low-density a-InGaZnO<sub>4</sub> model with ρ = 5.53 g·cm⁻³, O atom (bonded to 1 Ga and 2 Zn; 3.28 Å from the defect) at an O vacancy (charge +2; the missing O was bonded to 1 Ga and 2 Zn; nearest metals Zn at 2.2 Å, Ga at 2.3 Å, Zn at 2.5 Å, Zn at 3.1 Å and Ga at 3.7 Å)
functional: HSE06 on r²SCAN geometries
remark: such values missed their lab check; a learned potential made the glass
¹⁷O quadrupole coupling constant (C_Q): 5.16 MHz

the gas-phase reaction InH2(OSiMe3) → InH2 + OSiMe3
functional: ωB97M(2)//PBE0-D3(BJ)
remark: not checked against measurements
DH_298 (bond dissociation enthalpy): 410.9 kJ/mol

Ga-Zn-O in the amorphous phase (Ga:Zn at. ratio 1:1), O atom (bonded to 2 Ga and 1 Zn; 2.69 Å from the defect) at interstitial H (charge -1; as H on metal; nearest metals Ga at 1.6 Å, Ga at 2.2 Å, Ga at 3.0 Å, Zn at 3.1 Å and Zn at 3.3 Å)
functional: LAK on r²SCAN geometries
remark: such values missed their lab check; a learned potential made the glass; usually not the lowest form at this charge
¹⁷O quadrupole coupling constant (C_Q): 4.68 MHz

zincblende InAs, Li<sub>i</sub> defect, defect charge of +1
functional: DFT (PBEsol)
remark: the host's gap nearly or wholly closes in this functional
Li–As bond-stretching force constant (4 nearest As neighbours): 1.0 eV/Å²
Li–In bond-stretching force constant (6 nearest In neighbours): 0.8 eV/Å²

VSi<sub>2</sub> (space group P6<sub>2</sub>22), vacancies created by randomly removing V atoms, mean over directions with stationary atoms, defect-to-lattice-site ratio 5.8:100, or 17% of the vanadium positions
functional: r²SCAN + Kubo-Greenwood on PBEsol geometries
remark: not checked against measurements; the host has few or slow carriers, so it may be off severalfold
residual electrical resistivity: 224 uOhm cm
specific residual resistivity of the defects ρ<sub>0</sub>/c: 38 μΩ cm per % of sites

Ti<sub>3</sub>B<sub>4</sub> (space group Immm), r2SCAN-optimized geometry with lattice parameters a < b < c
functional: hybrid DFT (HSE06)
Sharvin conductance per unit area through the (111) plane: 0.586 ×10¹⁵ S/m²

wurtzite ZnO (space group P63mc), N on O's site next to Si on Zn's site, charge +1, atom: N with 1 Si at 1.69 Å and 3 Zn at 1.99 Å, part of the defect
functional: HSE06 ΔSCF on r²SCAN geometries
remark: such values missed their lab check
N 1s core-level binding energy shift relative to substitutional N on the O site in charge state -1: 2.03 eV

amorphous TiSi<sub>2</sub>O<sub>6</sub> with one added Al atom, net charge +3, mean of the cells
functional: DFT (r2SCAN)
remark: a learned potential made the glass
Bader charge of aluminum (Al) at the saddle point of the diffusion hop: 2.58 e
total magnetisation at the diffusion saddle point: 0 μ_B
Al nearest-neighbor distance at the top of the migration barrier: 1.73 Å
transition-state strain energy of the glass matrix for migration: 7.12 eV